Simulation summary

Within HSE06 (relaxed in HSE06), an interstitial O2 in amorphous InGaZnO_x (In:Ga:Zn = 2:3:1) (site beside a cavity, triplet O2 when q = 0, metal-bonded through only one O, O–Zn bond length 2.21 Å) (remark: a learned potential made the glass; not checked against measurements, and a related check on crystals missed; one site in one model; the glass itself moved as HSE06 relaxed it) is found to have a transition level below conduction band (-1/-2) of 0.56 eV.
Within rev-vdW-DF2, the band of the antisymmetric deformation of SiH3 bonded to N (2 modes per cell) at the reacting site after the step N-H* + SiH3(NiPr2) → N-SiH3* + HNiPr2 on β-Si3N4(0001) surface terminated with 6.0 NH2 and 6.0 NH per nm² (A_cell = 1.5 nm²) (remark: not checked against measurements; the product may have lower forms) is found to have an infrared intensity (per cell, field normal to the surface) of 92 km/mol.
Within GGA-PBEsol, a rock-salt MgO supercell with 2 of its 16 Mg atoms replaced by Be (one SQS realization, zero-stress geometry, s.g. Cm) (remark: not checked against measurements) is found to have a lowest zone-center optical phonon (32-atom cell, no LO-TO splitting) of 197 cm-1 and a highest zone-center optical phonon (32-atom cell, no LO-TO splitting) of 843 cm-1.
Within r²SCAN, a Ga atom (neighbours O at 1.83, 1.84 and 1.88 Å; nearest metal Zn at 2.89 Å; 1.74 Å from the defect) at an O vacancy (charge +1; the missing O was bonded to 1 In, 1 Ga and 1 Zn; nearest metals Ga at 1.7 Å, In at 1.9 Å, Zn at 2.0 Å, Ga at 3.2 Å and Zn at 3.5 Å) in amorphous mixed oxide of indium, gallium and zinc in the atomic proportions 2:1:1 (remark: a learned potential made the glass; this form is never the stable one in HSE06) is found to have a net s spin on the atom (in its PAW sphere) of 0.039 electrons, a net p spin on the atom (in its PAW sphere) of 0.056 electrons and a net d spin on the atom (in its PAW sphere) of 0.012 electrons.
Within B2GP-PLYP-D3(BJ)//ωB97X-D3(BJ), the gas-phase dissociative ionization e⁻ + HiPr-amd → iPr-amd⁺ (rearranged) + H + 2 e⁻ (parent molecule: N,N'-diisopropylacetamidine) (remark: this method's mean absolute error is over its lab check's limit) is found to have a thermochemical threshold energy at 0 K of 9.48 eV.
Within rev-vdW-DF2//r2SCAN+rVV10, the reaction F(g) → F(surface) on F/Mo(100) with 2.5 F atoms nm⁻² adsorbed on the originally clean surface (A = 0.79 nm² per surface cell) (remark: r2SCAN+rVV10 missed its lab check; a rebuilt layer, which a real surface needn't reach; r2SCAN+rVV10's magnetism here may be an artefact) is found to have a mean reaction energy (from zero up to this coverage) of -5.47 eV.
gaseous Zr(iPr)(OMe)3 (name: isopropyltrimethoxozirconium) was studied in ωB97M-V//ωB97X-D3(BJ), where its C 2p share of the orbital emptied by vertical ionization equals 58 %, its Zr 4d share of the orbital emptied by vertical ionization equals 15 %, its H 1s share of the orbital emptied by vertical ionization equals 15 % and its root-mean-square radius of the orbital emptied by vertical ionization equals 1.7 Å.
Within ωB97M-V//r2SCAN+rVV10, H2O adsorbed on a full inhibitor layer of acetylacetone (enol) (bound by Hacac + OH* → C5H7O2* + H2O; 3.1 per nm²) on amorphous Ta2O5 with 4.7 OH/nm² (slab cell with a surface area of 1.27 nm²) (remark: r2SCAN+rVV10 missed its lab check on layers' densities and losses; one patch of a glass that a learned potential made; the slab has a lower form) is found to have a molecular adsorption energy (negative if bound) of -0.52 eV.
gaseous ZrCl2Br2 (name: dibromodichlorozirconium) was studied in B2GP-PLYP-D3(BJ)//ωB97X-D3(BJ) (remark: not checked against measurements), where its adiabatic ionization energy equals 10.46 eV, its vertical electron affinity equals 1.09 eV, its adiabatic electron affinity equals 1.61 eV and its anion vertical detachment energy equals 2.10 eV.
Within HSE06, substitutional B on the Cd site in wurtzite CdS (using elemental reference phases for the atomic chemical potentials) (remark: not checked against measurements) is found to have a formation energy with Fermi level in mid gap of 1.52 eV, a most stable charge with Fermi level in mid gap of 1 e and a formation energy with Fermi level at valence band top (charge +1) of 0.41 eV.
gaseous Ca(iPr-fmd)2 (iPr-fmd: N,N'-diisopropylformamidinato) was studied in PBE0-D3(BJ), where its dipole moment equals 0.00 D, its HOMO energy equals -5.56 eV, its computed HOMO-LUMO gap equals 5.19 eV, its zero-point energy equals 1130.7 kJ/mol, its standard entropy at 298 K equals 704 J/(mol K) and its harmonic wavenumber of the strongest infrared band equals 1616 cm-1.
Within HSE06 on r2SCAN geometries, an O atom (of a hydroxyl; neighbours Zn at 2.02 Å (which has 4 O), In at 2.09 Å (5 O); H at 0.982 Å; 0.98 Å from the defect) at interstitial H (charge -1; as a hydroxyl; nearest metals Zn at 2.4 Å, In at 2.6 Å, In at 2.6 Å, In at 2.9 Å and Zn at 3.2 Å) in a-InGaZnO4 (low density, 4.75 g/cc) (remark: such values missed their lab check; a learned potential made the glass; it may ionize in a larger cell; metals trap two of the electrons, and in HSE06 such forms are almost never as stable as charge +1) is found to have a quadrupole coupling C_Q of ¹⁷O of -5.53 MHz and a field-gradient asymmetry η of 0.88.
the reactant complex of the gas-phase reaction MoOF4 + SiH3OH → MoO(OSiH3)F3 + HF (singlet; second reactant: a molecular model of a lone silanol, in its smallest model; surface modeled: silica) was studied in PW6B95-D3(BJ)//ωB97X-D3(BJ) (remark: not checked against measurements), where its enthalpy at 298 K relative to the separated reactants equals -61.5 kJ/mol.
Within GGA-PBEsol, substitutional Co on the Al site in NbAl3 (I4/mmm) (Al site, Wyckoff position 4d, Al3Ti-type (D0_22)) is found to have a local magnetic moment of the Co defect atom along the cell's of 0.84 μB.
Within HSE06 on r2SCAN+rVV10 geometries, a vacuum-separated Hf0.5Zr0.5O2 (100) slab containing 6 cation layers and constructed from the monoclinic structure (space group P21/c) (Hf and Zr on alternating planes, each surface covered with 4 H2O per 27 Å² cell) (remark: this method missed its lab check; some molecules are loosely bound and turn easily; sensitive to the arrangement of H; the k-mesh can miss a band edge) is found to have an ionisation energy (from the bulk band edge, face with the higher vacuum level) of 8.57 eV and an ionisation energy (from the bulk band edge, face with the lower vacuum level) of 8.49 eV.
Within optB88-vdW//rev-vdW-DF2, CH3CH2CHC adsorbed on Ir(111) (remark: the same calculation in rev-vdW-DF2 missed its lab check) is found to have a formation energy (against CH4(g) and H2(g)) of 2.32 eV.